{"compound": "bilayer α-In2Se3 with AcBbA BcCaB stacking (tetrahedral sides facing each other)", "system": "biaxial strain of +2%, stacking sequence read from the bottom up, capital letters denote anions", "method": "optB86b-vdW", "remark": "not checked against measurements; a layer's own planes slip at some shifts, so it may keep its form only by symmetry", "electrostatic potential step (vacuum above minus below) [mV]": 0.4, "interlayer shear mode of rigid layers [cm-1]": 12.6, "interlayer breathing mode of rigid layers [cm-1]": 21.1, "mean electrostatic potential at the upper layer's atoms minus the lower's [mV]": -0.3}
{"compound": "5-layer stack of WSe2 in AbA BaB AcA CaC AcA stacking", "system": "stacking notation starts at the bottom, capitals mark anions", "method": "HSE06-D3(BJ) on r2SCAN+rVV10 geometries", "remark": "not checked against measurements", "electrostatic potential step (vacuum above minus below) [mV]": -45.7, "out-of-plane 2D polarization (positive upward) [pC/m]": -0.405}
{"compound": "3R-stacked bilayer MoS2 (AbA BcB)", "system": "biaxial strain of -2%, stacking sequence read from the bottom up, capital letters denote anions", "method": "HSE06-D3(BJ) on r2SCAN+rVV10 geometries", "remark": "not checked against measurements", "electrostatic potential step (vacuum above minus below) [mV]": -44.2}
{"compound": "bilayer of H-WSTe (S-W-Te from the bottom) on MoSe2 midway between AbA BaB and AbA CbC stacking", "system": "stacking sequence read from the bottom up, capital letters denote anions, lattice-matched by strain", "method": "rev-vdW-DF2", "remark": "not checked against measurements", "electrostatic potential step (vacuum above minus below) [mV]": 1364.1}